Computed values

KTlCdSnTe4 in I222 by HISS => calculated E_g (direct) 2.155 eV, orientationally averaged effective hole mass (harmonic average) 0.671 m₀
Zn6CdO7 in No. 44 by optPBE-vdW => calculated widest DOS gap near the Fermi level E_F 0.537 eV, calculated energy separation between the highest filled and lowest empty states 0.537 eV
PtNi2F8(100) slab in No. 12, t_film = 9.2 Å by HSE (remark: not the ground state) => surface energy σ 0.5 J/m²
Fe3CrV4 in No. 123, neutral missing chromium atom (Va_Cr), 32-atom simulation cell by r2SCAN+rVV10 (remark: doubtful) => DOS near E_F (about ±0.4 eV) 0.767 states/eV per atom, spin polarization near E_F 2.52 %, cell spin magnetic moment 5.279 μB, largest on-site spin moment 2.590 μB
ordered Cd0.5Zn0.5S0.75Te0.25 in No. 160, iodine substituting for tellurium (ITe), 1-in-4 replacement by GGA-PBEsol => ΔE_sub 0.3 eV
AuPdBaGe2 in No. 67 by r²SCAN => lattice parameter along the a axis 6.452 Å, lattice constant b 6.484 Å, cell length c 10.43 Å
Sn2Si6C7Ge in R3m, neutral Ge-on-C antisite (site 7 of 7), 48-atom cell, from the pure elements by PET-OMat-S (machine-learned potential) => E_form 1.4 eV
Ag7Al in I4/mmm, (100) surface, 6.1 Å film by HSEsol => calculated energy band gap 0.0 eV